Simulation summary

A sheet of HfSbS4 (C2/m) (1 layer) was studied in r2SCAN+D3(BJ) (remark: doubtful), where its work function equals 5.92 eV. The (001) surface of CoPd2 (Immm) (12.1 Å film) was studied in BEEF-vdW, where its magnetic moment equals 0.91 μB/atom. Within HSE06, a neutral Hg vacancy (VHg) in HgGeTe (#156) (simulation box of 27 atoms) is found to have a density of states within about 0.4 eV of the Fermi level of 0.084 states/eV per atom. Within rev-vdW-DF2, Sc₂SnGeSb₂Te₈ (#6) is found to have a formation energy of -0.53 eV/atom. Within HSE06+SOC, KAcSeTe (#160) is found to have a computed widest gap near the Fermi level of 2.498 eV and a computed gap between filled and empty levels of 2.498 eV. Ag₂Se₃STa₂O₁₄ (#6) was studied in rev-vdW-DF2 (remark: doubtful), where its electron effective mass equals 0.93 m_e. Within HSEsol, Sc₂CuS (scandium copper sulfide) (#63) is found to have a density of states within about 0.2 eV of the Fermi level of 0.395 states/eV per atom. A thin (100)-oriented layer of YNi₂Sb₂ (yttrium nickel antimonide) (film thickness ~9 Å, plane indexed on the ordered lattice, Pd replacing the outermost Ni atoms) was studied in r2SCAN, where its work function equals 4.36 eV. Within r2SCAN, a Co-on-Al substitution (CoAl) in β-NiAl (1 out of 16) is found to have a density of states within about 0.4 eV of the Fermi level of 0.462 states/eV per atom, a spin polarisation near the Fermi level of -7.33 %, a net spin moment of the cell of 2.666 μB and a largest spin moment on one atom of 2.062 μB. Within PET-OMat-S+D3(BJ) (machine-learned potential), La2FeCoO6 (R-3) is found to have a lowest optical phonon at the zone centre (negative if imaginary) of 66.07 cm⁻¹. the Ca-Ir-Zn-Ga compound Ca₂Ir₃ZnGa₄ (#115) was studied in HSE06, where its density of states within about 0.4 eV of the Fermi level equals 0.374 states/eV per atom. Within PBEsol, the (10-10) surface of Fe7GaAl4 (P-3m1) (3.5 Å film) is found to have a work function of 4.24 eV. Within PBEsol, a neutral Nb vacancy (site 2 of 5) in Nb12Al3Sn (Pmmm) (32-atom cell, from the pure elements) is found to have a formation energy of 2.13 eV. Within r2SCAN, the (110) facet of Pt₂ZnSi₂ (platinum zinc silicide) (#12) (12.4 Å slab) is found to have a computed band gap of 0.00 eV. AlNbO₄ (aluminum niobium oxide) (#15) was studied in PBEsol, where its computed widest gap near the Fermi level equals 2.661 eV and its computed gap between filled and empty levels equals 2.661 eV. Within HSE06, PuB₁₂ (plutonium boride) (#225) is found to have a magnetic moment of 0.36 μB/atom. A (001) film of Hf4VC5 (about 11 Å thick ({100} on the underlying cubic axes)) was studied in mBEEF (remark: doubtful), where its density of states within about 0.2 eV of the Fermi level equals 0.242 states/eV per atom. The (100) facet of RbNaSe (rubidium sodium selenide) (#129) (12.0 Å slab) was studied in HSE06, where its electron affinity equals 1.79 eV. Within PBEsol, a thin (100)-oriented layer of YZrAs (yttrium zirconium arsenide) (film thickness ~8 Å, plane indexed on the ordered lattice, Er replacing the outermost Y atoms) is found to have a mean distance to the nearest neighbour of 2.844 Å, a height between the outermost atoms of 6.295 Å and a distance from a replaced site to the nearest atom of the rest of the film of 2.960 Å. Within LDA, a neutral S vacancy (VS) (next to 2 Co and 2 Cu) in Co₃Cu₃S₈ (cobalt copper sulfide) (#166) (28-atom host supercell, chemical potentials taken from the elemental phases) (remark: doubtful: it includes the strain energy of another functional's geometry) is found to have a formation energy of 1.95 eV. The (001) facet of NaMoF₆ (sodium molybdenum fluoride) (#225) (12.6 Å slab) was studied in HSE03, where its magnetic moment equals 0.12 μB/atom. Ca₂SiS₄ (#70) was studied in PBEsol+D3(BJ)-ATM, where its volume equals 22.8 Å³/atom. Within PET-OMAD-S (machine-learned potential), the Ca-Pd-In compound CaPd₄In₂ (#136) is found to have an elastic constant C44 of 29.69 GPa and a Poisson's ratio (Hill average) of 0.408. Within PBEsol, the (110) facet of CaScHf₂N₄ (calcium scandium hafnium nitride) (#74) (6.9 Å slab) is found to have a work function of 2.32 eV.